Calculated properties

DFT-PBEsol run on GaNbF6 (#225) finished: formation energy = -2.77 eV/atom
DFT-r2SCAN run on RuPtGaAl (#216) (remark: without LO-TO splitting) finished: highest zone-center phonon frequency = 296 cm-1
rigid-ion Morse (force field) run on strontium zinc oxide (#63) (remark: without LO-TO splitting) finished: highest zone-center phonon frequency = 750 cm-1
DFT-r2SCAN run on LaLi4In (#65) finished: phonon-limited resistivity at 300 K = 45.4 μΩ cm
DFT-HSE06 run on YHfZr2 (P4/mmm) (remark: without LO-TO splitting) finished: highest zone-center phonon frequency = 151 cm-1
DFT-HSE06 run on CoCuAl (#107), -3.6% uniaxial strain along [110] finished: density of states within about 0.2 eV of the Fermi level = 0.295 states/eV per atom, mean Fermi velocity = 6.719 10⁵ m/s
DFT-HSE06 run on MoPt3Zn2 (P4/mmm) finished: bulk modulus = 216 GPa
TM run on MgSc3O (#221) finished: density of states within about 0.2 eV of the Fermi level = 0.537 states/eV per atom
DFT-r2SCAN run on ordered In0.75Ga0.25As (#38) finished: mean distance from Ga to its 4 nearest neighbours = 2.509 Å
r2SCAN+D3(BJ)-ATM run on LiCd2AlO4 (I-42m) (remark: doubtful: it includes the strain energy of another functional's geometry) finished: formation energy = -2.03 eV/atom
HSEsol+SOC run on chalcopyrite zinc germanium phosphide (#122), -0.5% biaxial strain in the (110) plane finished: computed smallest direct gap = 1.852 eV, energy relative to the unstrained cell = 0.594 meV/atom, mean in-plane stress, positive in tension = -0.979 GPa; vs experiment: unstrained ZnGeP2 (chalcopyrite, I-42d): smallest direct gap 2.34 eV (298 K, at Gamma)
DFT-r2SCAN run on ordered LiCd0.5Zn0.5As (#160) finished: formation energy = -0.61 eV/atom
MS-PBEl run on Hf2Ta2C3N (#47) finished: density of states within about 0.2 eV of the Fermi level = 0.216 states/eV per atom
LAK run on B2 ruthenium aluminide, +3% shear strain between [001] and [110] finished: density of states within about 0.2 eV of the Fermi level = 0.785 states/eV per atom, mean Fermi velocity = 5.622 10⁵ m/s, energy relative to the unstrained cell = 4.843 meV/atom, shear stress = 3.795 GPa
DFT (LDA) run on ordered Mg0.4Cd0.6S0.6Te0.4 (#160) (remark: doubtful: it includes the strain energy of another functional's geometry) finished: formation energy = -0.73 eV/atom
r2SCAN+rVV10 run on Sc2SeTe2 (#166) finished: bulk modulus = 33 GPa
DFT-HSE06 run on NaCl-type chromium monocarbide finished: density of states within about 0.4 eV of the Fermi level = 0.209 states/eV per atom, spin polarisation near the Fermi level = 78.40 %, highest zone-centre vibration of the computed cell = 560.9 cm⁻¹, largest spin moment on one atom = 2.312 μB
DFT-r2SCAN run on Cd3ZnTe3S (Pmm2), +2% uniaxial strain along [001] finished: volume = 30.8 Å³/atom
vdW-DF2 run on Na2PdF6 (#164) finished: computed smallest direct gap = 1.587 eV
r2SCANh run on silver tetrachloroaurate (#15) finished: computed band gap = 1.51 eV
AM05 run on Sc2CdIn (#225) finished: computed band gap = 0.00 eV
N12-SX run on Lu2CCl2 (#166), at 4.5 GPa finished: computed band gap = 1.28 eV
DFT (LDA) run on ordered CuS0.5Te0.5 (#115), +1.6% biaxial strain in the (100) plane finished: density of states within about 0.2 eV of the Fermi level = 0.652 states/eV per atom, mean Fermi velocity = 4.556 10⁵ m/s, energy relative to the unstrained cell = 2.259 meV/atom, mean in-plane stress, positive in tension = 0.925 GPa
optB88-vdW run on ZrMoS4 (Pmmn) finished: computed band gap = 0.00 eV